Computed values

Crystal, Case, Method, Remark, Core-level Ti 2p3/2 binding-energy shift (relative to the substrate's own line) [eV], Initial-state part of the Ti 2p3/2 shift (relative to the substrate's own line) [eV], Final-state (screening) part of the Ti 2p3/2 shift (relative to the substrate's own line) [eV]
"hydroxylated anatase TiO2(001), with 4.7 terminal OH per nm²", "Ti atom (in ClHOTi; bonded to O and Cl, and to 2 O of the surface) of the adsorbed product of the step (O)2TiCl2* + H2O → (O)2TiCl(OH)* + HCl (earlier: TiCl4 binds at O-H and loses Cl as HCl, then the grafted group loses Cl as HCl to another O-H), coverage 0.78 per nm²", r2SCAN ΔSCF on r2SCAN+rVV10 geometries, "its lab check passed, but had no case like this; the real surface's full reconstruction is left out; the product may have lower forms; less sure for a transition metal in a compound", -0.46, -1.05, 0.59